{"formula": "h-boron nitride", "case": "-4.5% (0001) biaxial strain, out-of-plane dimension fixed", "xc": "PBE+rVV10L", "average electron effective mass [mₑ]": 0.62}
{"formula": "ordered SnS1.75Se0.25", "sg": "#156", "case": "[0001] axis strained uniaxially by +4.5%", "xc": "PBE+D3(BJ)", "average electron effective mass [mₑ]": 0.39}